Simulation summary

According to hybrid DFT (HSE06), Co3FePd2 [P-3m1] has a N(E) within ~0.2 eV of EF of 0.436 states/eV per atom, a spin polarisation of the electronic states near the Fermi level of -49.90 % and a highest spin moment of any atom of 3.250 Bohr magnetons.
At the DFT (r2SCAN) level, the (001) surface of RuPt2 [I4/mmm] (11.7 Å film) shows a N(E) within ~0.2 eV of EF of 1.239 states/eV per atom.
According to hybrid DFT (HSE06), the (001) surface of Ti2V3C4 [C2/m] (12.7 Å film) has a N(E) within ~0.2 eV of EF of 0.370 states/eV per atom.
At the OFR2 level, Ag2Si2Yb [I4/mmm] shows a N(E) within ~0.2 eV of EF of 0.272 states/eV per atom.
At the DFT (r2SCAN) level, the (110) surface of Co2FeNi2Pt5 [P4/mmm] (5.7 Å thick film) shows a N(E) within ~0.2 eV of EF of 0.912 states/eV per atom, a spin polarisation of the electronic states near the Fermi level of -65.02 % and a highest spin moment of any atom of 3.472 Bohr magnetons.
According to DFT (r2SCAN), the (001) surface of Pt5NiCu6 [Immm] (17.1 Å film) (remark: doubtful: a missing or small moment may come from starting with too little spin, or none) has a N(E) within ~0.2 eV of EF of 1.007 states/eV per atom.
According to BLYP, the (110) surface of MoNb2V [Fm-3m] (8.9 Å thick film) has a N(E) within ~0.2 eV of EF of 1.195 states/eV per atom.
At the DFT (PBEsol) level, Fe4Hf5Mo [P4/mmm] shows a N(E) within ~0.2 eV of EF of 0.558 states/eV per atom, a Hill shear modulus of 79.86 GPa, a modulus of elasticity (Hill average) of 209.3 GPa, a C11 of 318.2 GPa, a C12 of 129.3 GPa and a C13 of 107.2 GPa.
At the WC level, a (110)-oriented slab of ordered In0.5Ga0.5Bi (around 13 Å in thickness, indices relative to the ordered structure's axes, outermost Bi exchanged for Sb) (remark: doubtful) shows a N(E) within ~0.2 eV of EF of 0.415 states/eV per atom.
At the DFT (PBEsol) level, the (100) surface of CoTi2Ge2 [P4/mbm] (12.1 Å film) shows a N(E) within ~0.2 eV of EF of 0.613 states/eV per atom.
According to r2SCAN+rVV10, a 2D form of MoS2Te2Zr [Cm] (2 layers thick) has a N(E) within ~0.2 eV of EF of 0.683 states/eV per atom.
According to r2SCAN+SOC, HfInIr [P-62m] has a N(E) within ~0.2 eV of EF of 0.283 states/eV per atom.
At the hybrid DFT (HSE06) level, the (110) surface of NbPtSi [Pnma] (9.8 Å thick film) shows a N(E) within ~0.2 eV of EF of 0.464 states/eV per atom.
According to hybrid DFT (HSE06), CaPdAgZn [R3m] has a N(E) within ~0.2 eV of EF of 0.317 states/eV per atom and an average band velocity magnitude at EF of 10.35 10⁵ m/s.
According to DFT (r2SCAN), the (10-10) surface of CuIn3La3Rh2 [P-62m] (6.5 Å thick film) has a N(E) within ~0.2 eV of EF of 0.641 states/eV per atom.
According to DFT (r2SCAN), the (110) surface of LaYAg2 [Fm-3m] (5.2 Å film) has a N(E) within ~0.2 eV of EF of 1.262 states/eV per atom.
According to hybrid DFT (HSE06), the (10-10) surface of LuPtSn [P-62m] (12.8 Å film) has a N(E) within ~0.2 eV of EF of 0.422 states/eV per atom.
At the hybrid DFT (HSE06) level, the (110) surface of CaInPdPt [F-43m] (4.7 Å thick film) (remark: doubtful) shows a N(E) within ~0.2 eV of EF of 0.258 states/eV per atom.
According to DFT (PBEsol), the (100) surface of LaCu2P2 [P4/nmm] (6.3 Å film) has a N(E) within ~0.2 eV of EF of 0.410 states/eV per atom.
According to DFT (PBEsol), the (110) surface of Sc3AgIn2 [P4/mmm] (7.1 Å film) (remark: doubtful) has a N(E) within ~0.2 eV of EF of 0.976 states/eV per atom.
According to DFT (PBEsol), the (10-10) surface of NbNi2 [P63/mmc] (12.3 Å thick film) has a N(E) within ~0.2 eV of EF of 1.348 states/eV per atom.
At the DFT (PBEsol) level, the (010) surface of CoGe2Ni [Pmn21] (10.6 Å thick film) shows a N(E) within ~0.2 eV of EF of 0.800 states/eV per atom.
At the vdW-DF2 level, the (001) surface of Au6RhZr2 [C2/m] (12.5 Å thick film) shows a N(E) within ~0.2 eV of EF of 0.562 states/eV per atom.
According to hybrid DFT (HSE06), the (010) surface of La6S2SbTe3 [C2/m] (19.6 Å thick film) has a N(E) within ~0.2 eV of EF of 0.436 states/eV per atom.